Computed values

| Compound | Space group | System | Theory | Remark | Result | measured |
|---|---|---|---|---|---|---|
| cubic gallium bismide | Pm-3m, No. 221 | - | PBE | - | cell parameter a 3.732 Å; density 8.905 g/cm³; mean nearest-neighbor separation 3.232 Å; shortest Bi–X distance (X any atom) 3.232 Å | - |
| Sn3C2Ge | Pm | - | PET-OMat-S (machine-learned potential) | - | incompressibility 77 GPa | - |
| cubic MnNi<sub>3</sub> | Pm-3m, No. 221 | - | LDA | doubtful | net magnetization 1.0 μ_B/atom | saturation moment per atom = 1.1 μB (Cu3Au type, 0 K, ordered state) |
| wurtzite cadmium monoxide | - | (11-20) biaxial strain, ε = +3% | PBEsol | - | cell parameter a 3.684 Å; cell length c 5.856 Å; density 6.436 g/cm³; mean nearest-neighbor separation 2.203 Å; shortest Cd–neighbor distance in the first coordination shell 2.203 Å; maximum first-shell Cd–neighbour separation r<sub>max</sub> 2.220 Å | unstrained CdO (cubic, Fm-3m): density = 8150 kg/m³, or 8.15 g/cm³ (298 K) |